| Formula | Symmetry | Case | Method | Remark | Result |
|---|---|---|---|---|---|
| Cd2ZnTe3 | I-4m2, tetragonal | - | Stillinger-Weber (force field) | - | single-crystal elastic constant C44 21.75 GPa; Poisson's ratio (Voigt–Reuss–Hill average) 0.311; polycrystalline longitudinal sound velocity 3.525 km s⁻¹; transverse acoustic velocity vT in polycrystalline form 1.844 km s⁻¹; elastic Debye temperature θD 193.5 K |
| TaNbCN | Pmm2, orthorhombic | - | SevenNet-0 (machine-learned potential) | - | formation energy per atom -0.59 eV per atom |
| Be3ZnS3Se | R3m | - | r2SCAN | without LO-TO splitting | maximum zone-center phonon frequency (no LO-TO splitting) 620 cm^-1 |
| Cd5Hg3Te8 | Pm, monoclinic | Pm-type order, 46% pairs of dissimilar atoms | r2SCAN | - | density 6.402 g/cm³; nearest-neighbor distance averaged over all atoms 2.840 Å; a-axis length 8.023 Å; lattice constant b 4.644 Å; unit-cell edge length c 15.21 Å; lattice angle β of the conventional cell 90.00 deg |
| NbTi2TaC4 | Pmmm, orthorhombic | under an applied pressure of 16 GPa | PBE | - | cell volume per atom 10.5 Å3/atom |
| VW2NbS8 | P3m1, trigonal | +2.25% isotropic strain within the (0001) plane | PBE | - | maximum local spin moment 0.680 μ_B |
| β-Ge3N4 | P63/m | +2% uniaxial strain along [0001], other dimensions held | BLYP+D3 | - | calculated direct gap Eg,dir 1.661 eV |
| Ga3AlP2Sb2 | P3m1 | - | PET-MAD-S 1.6 (machine-learned potential) | without LO-TO splitting | maximum zone-center phonon frequency (no LO-TO splitting) 427 cm^-1 |
| Hf6S10TeSe | - | free-standing 2D crystal, biaxial in-plane strain ε = +2% | HSE06 | - | VBM depth below vacuum 6.37 eV |
| InRuF4 | P-43m, cubic | - | PBEsol | - | density 4.133 g/cm³; nearest-neighbor distance averaged over all atoms 2.079 Å; a-axis length 4.895 Å; average nearest-neighbor distance at the 4-coordinate Ru site 2.059 Å |
| LiNiP2O7 | C2, monoclinic | +1.6% biaxial strain parallel to (100), zero out-of-plane strain | SevenNet-0 (machine-learned potential) | - | strain energy 2.623 meV/atom; average in-plane stress (tensile positive) 2.332 GPa |
| Pt2Ni2GeSi3 | Pm, monoclinic | -1.6% isotropic strain within the (100) plane | PBE | - | a-axis length 5.468 Å; lattice constant b 3.475 Å; unit-cell edge length c 5.885 Å; density 9.867 g/cm³; nearest-neighbor distance averaged over all atoms 2.362 Å; shortest Ni nearest-neighbour distance 2.296 Å |